Calculated properties

r²SCAN gives YScO2Te [P21/m, No. 11] a % change in a per 1% change in cell volume of 0.46, a relative change in lattice constant b (%) for a volume expansion of 1% of 0.33 and a percent change in lattice parameter c per 1% change in volume of 0.28.